First-principles data

At the r²SCAN+D3 level, rhombohedral LaSrBrF₄ [R3m] shows a density of 5.14 g/cm³ and an energy above competing phases of 48 meV/atom.
At the r²SCAN level, orthorhombic SrPdGa intermetallic [Pnma] shows a density of 6.54 g/cm³, an energy above competing phases of 43 meV/atom, a cohesive energy of 3.59 eV/atom and a states at Fermi level of 0.62 per eV per atom.
At the HSE06+D3 level, orthorhombic TlOBr [Pmmn] shows a volume of 22.1 Å³ per atom.
At the r²SCAN+rVV10 level, LiVSe2 [P63/mmc] (no spin) shows a formation energy of -1.07 eV per atom.
At the r²SCAN level, the monoclinic barium copper nickel nitride Ba₂CuNiN₂ (100) surface [P2₁/m] (non-spin-polarized) shows a surface energy of 0.48 J/m².
According to RPBE energies in a Boltzmann average over cells with 0 to 3 CO, Rh/Ru(0001) under −0.5% strain at 180 °C has a CO coverage of 0.49 ML.
According to r²SCAN, Cu3Se2 [P-421m] has a formation energy of -0.19 eV per atom. Measurements on it find a formation enthalpy of -96.8 kJ/mol (298.15 K, mean of direct synthesis calorimetry and electrochemical cell results).
According to r²SCAN+rVV10, the cubic calcium platinum sulfide CaPt₃S₄ (211) surface [Pm3̄n] (same orientation, cut at a different position) has a surface energy of 1.33 J/m².
According to PET-MAD, on a structure that it relaxed and DFT didn't, the (101) surface of ZrCuSn [Pnma] has an adsorption energy of C by a learned potential, which relaxed the structure of 1.19 eV.
At the r²SCAN level, HfSiS [P4/nmm] (face: (0 0 1)) shows a share of the equilibrium shape on {001} of 63 %.
At the r²SCAN level, antifluorite Mg2Sn [Fm-3m] shows a density of 3.60 g/cm³, an energy above competing phases of -65 meV/atom and a cohesive energy of 2.49 eV/atom. Measurements on it find a density of 3.6 g/cm³ (cubic, 298 K).
According to r²SCAN, the rhombohedral cesium thorium antimonide CsTh₃Sb₄ (0001) surface [R3̄m] (same orientation, cut at a different position) has a surface energy of 0.60 J/m².
At the PBE-D4 level, ATO-framework SiO₂ at T = 313 K and P = 3.4 bar (100% CF₄) shows a barrier through the crystal of 1.04 RT.
According to r²SCAN, K13Mg(PO4)Te6 [R-3m] has a volume of 36.8 Å³ per atom.
According to r²SCAN+rVV10, tetragonal zinc tin sulfide Zn₂SnS₄ [I4̄] has a volume of 21.9 Å³ per atom.
According to PBEsol, GaIn₃As₃Sb under −0.5% strain has an energy above the binaries of 36.0 meV per atom.
At the PBE level, tetragonal barium calcium silicide BaCaSi [P4/nmm] shows a formation energy of -0.43 eV per atom.
At the r²SCAN+D4 level, monoclinic cadmium iodide CdI [C2/m] shows a formation energy of -0.49 eV per atom.
According to r²SCAN, the orthorhombic barium gold silicide BaAuSi (011) surface [Immm] has a work function of 2.39 eV.
At the r²SCAN+rVV10 level, tetragonal Pa₃In intermetallic [I4/mmm] shows a volume of 24.2 Å³ per atom.
At the PBE level, trigonal Ba₂EuAu₂ intermetallic [P3̄m1] shows a density of 6.55 g/cm³, an energy above competing phases of 54 meV/atom, a cohesive energy of 2.96 eV/atom and a states at Fermi level of 0.79 per eV per atom.
According to r²SCAN, tetragonal yttrium magnesium hydride YMgH₅ [P4/mmm] has a formation energy of -0.46 eV per atom.
According to r²SCAN, RaPaF7 [P21/m] has a density of 6.66 g/cm³, an energy above competing phases of -126 meV/atom and a cohesive energy of 5.69 eV/atom.
At the r²SCAN level, rhombohedral sodium cadmium fluoride NaCdF₃ [R3c] shows a density of 4.50 g/cm³, an energy above competing phases of 20 meV/atom and a cohesive energy of 3.61 eV/atom.
According to r²SCAN, the (101) surface of Mg2Pt [I4/mcm] has a work function of 3.89 eV.
At the PBEsol level, hexagonal ZrBe₂ intermetallic [P6/mmm] shows a volume of 13.3 Å³ per atom.
At the r²SCAN+rVV10 level, tetragonal CdHgGeS₄ [I4̄] shows a volume of 23.3 Å³ per atom.
According to r²SCAN, hexagonal RuB₂S₃ [P6₃22] has a shear modulus of 96.3 GPa and a Young's modulus of 239 GPa.
According to HSE06, trigonal Ac₂TeS₂ [P3̄m1] has a calculated least direct gap of 3.39 eV.
At the HSE06 level, triclinic TaCaAs₂F₁₃ [P1] shows a calculated least direct gap of 5.36 eV.
According to the study of a defect (r²SCAN+rVV10, against HSE06's band edges), interstitial H (Hᵢ) in monoclinic cesium lead bromide Cs₂PbBr₆ [P2₁/c] has a defect's formation energy in mid-gap, under the growth that favours it of -0.13 eV.
According to r²SCAN, interstitial H (Hᵢ) in monoclinic Lu₃NiGa intermetallic [C2/m] has a binding energy of one added H atom of 1.07 eV, a volume that one added H atom takes up of 1.3 Å³ and a change of the cell's net moment with one H atom added of -0.91 μB.